Simulation summary

The recoil ejection of TiO from the surface of TiN(100) slab, bare before N was replaced by 2 O at 11.2 per nm² (kick along the outward normal to the group TiO as a whole with ligands that it shared with its neighbours, which has 4 Ti-O and 2 O-Ti bonds to the surface and whose Ti lies 0.44 Å below the highest atom, 0.71 nm² cell at 0 K) was studied in r2SCAN molecular dynamics (remark: not checked against measurements), where its estimated residual outward kinetic energy of TiO after escape, for a recoil energy of 11.08 eV equals 0.15 eV and its estimated residual outward kinetic energy of TiO after escape, for a recoil energy of 16.05 eV equals 5.24 eV.